CsNaLi4AsP [Pmm2] by HSE → enthalpy of formation -0.6 eV atom⁻¹
ordered In$_{0.5}$Ga$_{0.5}$As$_{0.5}$P$_{0.5}$ [R3m] by HISS → atomic volume 24 Å3/atom
scheelite-type erbium orthovanadate by HSE → magnetic moment per atom 0.5 Bohr magnetons per atom
Mo$_2$OF$_8$ [C2/m] by vdW-DF-C09 → magnetic moment per atom 0.2 Bohr magnetons per atom
CaMg2S3 [Immm] by GW (G0W0@r²SCAN) → calculated E$_g$^dir 4.899 eV
AuCuAl$_2$Se$_4$ [I$\bar{4}$], +1.12% shear, axes [100] and [001] by HSE → calculated bandgap energy 1.8 eV
PbMg$_4$S$_3$Se$_2$ [C2/m] by GGA-PBEsol → calculated bandgap energy 1.8 eV
BaAg$_2$Se$_2$ [I4/mmm] by PET-OMAD-S (machine-learned potential) → K$_0$ 53 GPa